Calculated properties

r²SCAN+rVV10 gives a surface In atom (bonded to 5 O, and to Cl of the adsorbate; 0.9 Å below the adsorbate-free surface's top heavy atom; one of 2 alike) beside reacted BCl3 (split into BCl2 (on O) and Cl (on In)) on C-type (bixbyite) In$_{2}$O$_{3}$(111) without adsorbates (adsorbate coverage of 0.56 per nm²) (remark: other products may be lower) a shortest In–O bond of 2.11 angstrom, a longest In–O bond length of 2.38 angstrom and an In(surface)-Cl(adsorbate) bond distance of 2.64 angstrom.